Compound  Space group  System  Theory  Result
Ti2NbMoSe8  Cm  +0.5% biaxial strain in the (100) plane  r2SCAN+rVV10  magnetization M 0.20 Bohr magnetons per atom
lanthanum fluoroselenide (LaSeF)  P6₃/mmc  +2% biaxial strain in the (0001) plane  r2SCAN+D3(BJ)  mean in-plane normal stress in the tension-positive convention 3.941 GPa